Task: estimate the mBEEF result for a neutral vanadium-on-Au antisite in V₂MoAu (P4/mmm) (32-atom cell).
Answer: density of states within about 0.4 eV of the Fermi level 1.037 states/eV per atom

Q: What does r2SCAN give for B substituting for C (next to 3 Si and 1 Ti) in NbTi2Si2C5 (P3m1) (1 in 15)?
A: The density of states within about 0.4 eV of the Fermi level is 0.267 states/eV per atom.

Task: estimate the PBEsol result for O at the N position (next to 6 Ta) in Ta₂NbN₃ (Amm2) (6.67% O).
Answer: density of states within about 0.4 eV of the Fermi level 0.098 states/eV per atom

Task: estimate the PBEsol result for a neutral Zr vacancy in Y3ZrO (Pm-3m) (40-atom cell).
Answer: density of states within about 0.4 eV of the Fermi level 1.052 states/eV per atom

Task: estimate the r2SCAN result for In₄SiGeO₂ (C2) (remark: doubtful: the average over energy may be far from the value at the Fermi level itself, and can even change the other way).
Answer: density of states within about 0.4 eV of the Fermi level 0.124 states/eV per atom

Task: estimate the LDA result for a neutral Mg-on-Ti antisite (site 3 of 3) in MgTi₅Ni₆ (C2/m) (24-atom cell).
Answer: density of states within about 0.4 eV of the Fermi level 0.932 states/eV per atom

Q: What does PBEsol give for S at the O position (site 4 of 6) in Ca₂AgTeO₆ (P1) (1 in 18)?
A: The density of states within about 0.4 eV of the Fermi level is 0.264 states/eV per atom.

Q: What does r2SCAN+SOC give for P at the Ge position (site 2 of 7) in Sn₃Ge₇Si₆ (Cm) (1 in 14) (remark: doubtful)?
A: The density of states within about 0.4 eV of the Fermi level is 0.155 states/eV per atom.

Task: estimate the PBEsol result for Bi at the Sc position in scandium monotelluride (P6₃/mmc) (1 in 16).
Answer: density of states within about 0.4 eV of the Fermi level 0.659 states/eV per atom

Q: What does r2SCAN give for Sc₃InN₂ (P6₃/mmc)?
A: The density of states within about 0.4 eV of the Fermi level is 0.313 states/eV per atom.

Task: estimate the HSE06 result for Ti at the vanadium position in NbV₂Ga₂ (P4/mbm) (1 in 12).
Answer: density of states within about 0.4 eV of the Fermi level 0.410 states/eV per atom

Task: estimate the LDA result for Li substituting for Ag (4-fold site) in Sr2Ag3ZnAl4 (C222) (1 in 9).
Answer: density of states within about 0.4 eV of the Fermi level 0.472 states/eV per atom

Task: estimate the r2SCAN result for a neutral Co-on-La antisite in LaCo (P6₃/mmc) (32-atom cell).
Answer: density of states within about 0.4 eV of the Fermi level 0.719 states/eV per atom, spin polarisation near the Fermi level -8.06 % and largest spin moment on one atom 1.872 μB

Task: estimate the r2SCAN result for BaMnAlIn₂ (P4/mmm).
Answer: density of states within about 0.4 eV of the Fermi level 0.464 states/eV per atom, shear modulus (Hill average) 37.97 GPa, Young's modulus (Hill average) 95.10 GPa, Poisson's ratio (Hill average) 0.252, longitudinal speed of sound in a polycrystal 4.369 km/s and transverse speed of sound in a polycrystal 2.515 km/s

Task: estimate the r2SCAN+D3(BJ)-ATM result for TiRhP (P31m).
Answer: density of states within about 0.4 eV of the Fermi level 0.606 states/eV per atom

Q: What does HSE06 give for a neutral Zn vacancy in BaSrAg₂Zn₂ (P3̄m1) (24-atom cell)?
A: The density of states within about 0.4 eV of the Fermi level is 0.559 states/eV per atom.

Q: What does HSE06 give for Zr4IrGa (P4/mcc)?
A: The density of states within about 0.4 eV of the Fermi level is 0.957 states/eV per atom.

Q: What does PBEsol give for Fe at the Sn position in Cu₃Sn (P6₃/mmc) (1 in 6)?
A: The density of states within about 0.4 eV of the Fermi level is 0.368 states/eV per atom, the spin polarisation near the Fermi level is -24.58 %, the net spin moment of the cell is 3.004 μB and the largest spin moment on one atom is 2.842 μB.

Q: What does optB86b-vdW give for Nb₂FeB₂ (P4/mbm)?
A: The density of states within about 0.4 eV of the Fermi level is 0.519 states/eV per atom, the spin polarisation near the Fermi level is 33.53 % and the largest spin moment on one atom is 1.724 μB.

Task: estimate the r2SCAN result for full-Heusler Co₂MnGa.
Answer: density of states within about 0.4 eV of the Fermi level 0.735 states/eV per atom, spin polarisation near the Fermi level 15.88 % and largest spin moment on one atom 2.977 μB
Experiment gives it an ordered moment of 3 μB (L21, for Mn).

Task: estimate the r2SCAN+SOC result for Hf substituting for Sc in Sc3RuAl3Sn2 (P-62m) (1 in 9).
Answer: density of states within about 0.4 eV of the Fermi level 0.281 states/eV per atom

Task: estimate the MS0 result for Ti₆CuZn (P4/mmm).
Answer: density of states within about 0.4 eV of the Fermi level 1.247 states/eV per atom

Task: estimate the mTASK result for Pb at the Sb position in BaSbAs₂ (C2/m) (1 in 8).
Answer: density of states within about 0.4 eV of the Fermi level 0.152 states/eV per atom

Q: What does r2SCAN+rVV10 give for Zr at the Nb position in CrTa₂NbC₄ (R3m) (1 in 4)?
A: The density of states within about 0.4 eV of the Fermi level is 0.298 states/eV per atom, the spin polarisation near the Fermi level is 2.32 %, the net spin moment of the cell is 9.107 μB and the largest spin moment on one atom is 2.283 μB.